Computed values

In experiments on HgTe (F-43m), a = 6.46 Å (sphalerite, 298 K). When HgTe (F-43m) is calculated with optB88-vdW, the a-axis lattice constant is 6.631 Å.